| Formula | Symmetry | Functional | Result |
|---|---|---|---|
| orthorhombic GdCrO₃ | - | DFT-PBE | largest local moment 6.78 Bohr magnetons; magnetization 0.00 T; energy by which FM order is favored over the best competing order -49 meV per magnetic atom |
| CrNi₂B₄ | P4₂/mmc, no. 131 | DFT-r2SCAN | largest local moment 1.80 Bohr magnetons; magnetization 0.00 T; absolute value of the spin polarization at EF 0.0 %; energy by which FM order is favored over the best competing order -70 meV per magnetic atom |